Computed values

Within GGA-PBEsol, rutile-type TiO<sub>2</sub> ((100) film clamped to the lattice of RuO2, space group Pnn2, the ideal rutile cell's axes) (remark: the same calculation in r2SCAN+rVV10 missed its lab check; the cell is polar, so this may be a frozen ferroelectric's response; r2SCAN+rVV10 missed a lab check of how strain shifts anatase's soft mode; undoped rutile TiO2 comes out much too soft) is found to have a soft-mode frequency along the a axis of 166 cm^-1, a frequency of the soft mode polarized along b of 175 cm^-1, a soft-mode wavenumber along c of 230 cm^-1, a fractional soft-mode contribution to ε<sub>ion</sub> along a of 0.90, a proportion of the ionic dielectric response along b arising from the soft phonon of 0.89 and a soft-mode share of the c-axis lattice permittivity of 0.96.
Within GGA-PBEsol, Ba-substituted perovskite SrTiO<sub>3</sub> (4 Ba on Sr sites per 8 formula units) (disorder modeled by one SQS, zero external stress, Cc space group, a ≤ b ≤ c in pseudocubic notation) (remark: the same calculation in r2SCAN+rVV10 missed its lab check; the cell is polar, so this may be a frozen ferroelectric's response; omits the quantum motion that keeps real SrTiO3 non-polar) is found to have a soft-mode frequency along the a axis of 92 cm^-1, a frequency of the soft mode polarized along b of 92 cm^-1, a soft-mode wavenumber along c of 91 cm^-1, a fractional soft-mode contribution to ε<sub>ion</sub> along a of 0.11, a proportion of the ionic dielectric response along b arising from the soft phonon of 0.11 and a soft-mode share of the c-axis lattice permittivity of 0.15.
Within GGA-PBEsol, rutile-type TiO<sub>2</sub> ((110) film at +2% biaxial strain, space group Ima2, the ideal rutile cell's axes a ≤ b) (remark: the same calculation in r2SCAN+rVV10 missed its lab check; functionals disagree on how polar it is; the cell is polar, so this may be a frozen ferroelectric's response; r2SCAN+rVV10 missed a lab check of how strain shifts anatase's soft mode; undoped rutile TiO2 comes out much too soft) is found to have a soft-mode frequency along the a axis of 80 cm^-1, a frequency of the soft mode polarized along b of 80 cm^-1, a soft-mode wavenumber along c of 56 cm^-1, a fractional soft-mode contribution to ε<sub>ion</sub> along a of 0.38, a proportion of the ionic dielectric response along b arising from the soft phonon of 0.38 and a soft-mode share of the c-axis lattice permittivity of 0.62.
a (001)-stacked superlattice of perovskite-structured SrTiO<sub>3</sub> and BaTiO<sub>3</sub> (2 and 2 cation planes in turn, stress-free, space group Cm, pseudocubic axes a ≤ b) was studied in r2SCAN+rVV10 (remark: this method missed its lab check; the cell is polar, so this may be a frozen ferroelectric's response; omits the quantum motion that keeps real SrTiO3 non-polar), where its soft-mode frequency along the a axis equals 125 cm^-1, its frequency of the soft mode polarized along b equals 125 cm^-1, its soft-mode wavenumber along c equals 138 cm^-1, its fractional soft-mode contribution to ε<sub>ion</sub> along a equals 0.48, its proportion of the ionic dielectric response along b arising from the soft phonon equals 0.48 and its soft-mode share of the c-axis lattice permittivity equals 0.24.
Zr-substituted perovskite BaTiO<sub>3</sub> (5 Zr on Ti sites per 8 formula units) (single SQS realization in space group Pm, no external stress, a ≤ b ≤ c in the pseudocubic frame) was studied in GGA-PBEsol (remark: the same calculation in r2SCAN+rVV10 missed its lab check; functionals give different space groups; the cell is polar, so this may be a frozen ferroelectric's response), where its soft-mode frequency along the a axis equals 103 cm^-1, its frequency of the soft mode polarized along b equals 81 cm^-1, its soft-mode wavenumber along c equals 78 cm^-1, its fractional soft-mode contribution to ε<sub>ion</sub> along a equals 0.62, its proportion of the ionic dielectric response along b arising from the soft phonon equals 0.14 and its soft-mode share of the c-axis lattice permittivity equals 0.18.
Within r2SCAN+rVV10, anatase-phase TiO<sub>2</sub> in which 1 La and 1 V replace Ti atoms in a cell of 8 formula units (configuration: lowest energy found, stress: zero, space group: Cm, axes: ideal anatase with a ≤ b) (remark: this method missed its lab check; functionals give different space groups; the cell is polar, so this may be a frozen ferroelectric's response) is found to have a soft-mode frequency along the a axis of 243 cm^-1, a frequency of the soft mode polarized along b of 45 cm^-1, a soft-mode wavenumber along c of 217 cm^-1, a fractional soft-mode contribution to ε<sub>ion</sub> along a of 0.14, a proportion of the ionic dielectric response along b arising from the soft phonon of 0.28 and a soft-mode share of the c-axis lattice permittivity of 0.18.
Within r2SCAN+rVV10, rutile TiO2 with 2 Gd for Ti and 1 O vacancy in 16 formula units (lowest arrangement found, stress-free, space group P1, the ideal rutile cell's axes a ≤ b) (remark: this method missed its lab check; the rutile cell is partly reconstructed; the rutile cell can't hold a distortion that may lower it; the cell is polar, so this may be a frozen ferroelectric's response; undoped rutile TiO2 comes out much too soft) is found to have a soft-mode frequency along the a axis of 40 cm^-1, a frequency of the soft mode polarized along b of 40 cm^-1, a soft-mode wavenumber along c of 58 cm^-1, a fractional soft-mode contribution to ε<sub>ion</sub> along a of 0.12, a proportion of the ionic dielectric response along b arising from the soft phonon of 0.14 and a soft-mode share of the c-axis lattice permittivity of 0.22.
Within LDA, perovskite-structured SrGeO<sub>3</sub> (equilibrium I4/mcm lattice, pseudocubic axes a, b, c from shortest to longest) (remark: the same calculation in r2SCAN+rVV10 missed its lab check; its symmetry isn't settled) is found to have a soft-mode frequency along the a axis of 181 cm^-1, a frequency of the soft mode polarized along b of 181 cm^-1 and a soft-mode wavenumber along c of 188 cm^-1.